First-principles data

Crystal	System	Method	Remark	Result
regular O atom near the interface of amorphous Al2O3 on ZnO(11-20)	1.3 Å into the amorphous Al2O3 from interface 2, total charge +1, reaction: O-H → H on another O, sought towards the channel's middle	HSE06 + transition-state theory with a kT/h prefactor	one path at one site in one model; not checked against measurements	zero-point-corrected log10 of the reverse reaction rate in s⁻¹ at 125 °C 7.9; zero-point-corrected log10 of the reverse reaction rate in s⁻¹ at 400 °C 10.2
the reaction H2O* + F* → HF* + OH* on W(110)	-	harmonic transition-state theory on r2SCAN+rVV10//rev-vdW-DF2	the same calculation in rev-vdW-DF2 missed its lab check on barriers; a lower minimum lies just before the saddle	log10(kf/s⁻¹) at 200 °C, per site at unit coverages 8.3; log10(kf/s⁻¹) at 300 °C, per site at unit coverages 9.0; log10(kf/s⁻¹) at 400 °C, per site at unit coverages 9.6
a-InGaZnO (In:Ga:Zn = 2:1:3)	O atom (neighbours Zn at 2.03 Å (which has 4 O), In at 2.08 Å (4 O), In at 2.25 Å (4 O), In at 2.31 Å (6 O); 2.71 Å from the defect) at an O vacancy (charge +1; the missing O was bonded to 2 In, 1 Ga and 1 Zn; nearest metals In at 1.9 Å, Zn at 2.2 Å, Ga at 2.3 Å, In at 2.8 Å and Zn at 3.7 Å)	HSE06 on r2SCAN geometries	not checked against measurements; a learned potential made the glass; this form is never the stable one in HSE06	one-third of the trace of the ¹⁷O hyperfine tensor -67.4 MHz; principal ¹⁷O HFCC (smallest in magnitude) -54.9 MHz; ¹⁷O hyperfine principal value (intermediate in magnitude) -55.7 MHz; principal ¹⁷O hyperfine coupling constant of largest magnitude -91.5 MHz
free-standing (111) slab of polar orthorhombic (Pca21) ZrO₂ with 5 cation layers	polar c axis, -1.5% in-plane biaxial strain, unpassivated	r2SCAN+rVV10	not checked against measurements; includes the effect of the field from its faces' net charge	surface excess energy per unit area, averaged over both sides and referenced to the equally strained crystal 1.542 J/m^2; total energy minus that of the strain-free bulk P21/c structure 480.8 meV per cation
reaction Ni(CH3C(CH2)CH3)Cl* → NiCl* + CH3C(CH2)CH3* on Al/Ni-terminated NiAl(110)	-	r2SCAN+rVV10//rev-vdW-DF2	the same calculation in rev-vdW-DF2 missed its lab check; only an estimate, as no saddle converged	intrinsic activation energy of the surface step, from the adsorbed reactant 1.35 eV
4-atom Co nucleus on a Cu(111) substrate	energetically best mounded or standing shape	r2SCAN+rVV10	-	minimum Co–Co distance within the cluster 2.30 Å; d_min to surface Cu 2.42 Å; net Bader charge of the cluster 0.47 e; Hirshfeld net spin population N↑ − N↓ of the cluster 8.6 μB; adhesion energy relative to the free cluster frozen in its supported geometry (positive = bound) 6.73 eV
reaction Ru(C6H6)(tmm)* + O* → Ru(CH2C(CH)CH2)(C6H6)* + OH* on Ru(0001)	tmm: trimethylenemethane	r2SCAN+rVV10//rev-vdW-DF2	the same calculation in rev-vdW-DF2 missed its lab check	ΔE‡ from the separately adsorbed reactants 1.59 eV
substitutional O at the Co site 0.2 Å below the Al/Co-terminated CoAl(110) surface	relaxed O position: off-site	rev-vdW-DF2	metastable, as the impurity lies lower away from the site	height h of O above the top atoms of the bare surface 0.54 Å; O displacement from the ideal lattice site 1.52 Å; nearest-neighbor O–Al distance 1.89 Å; nearest-neighbor O–Co distance 1.93 Å; Bader effective charge of O -1.48 e; maximal displacement magnitude among host atoms 0.27 Å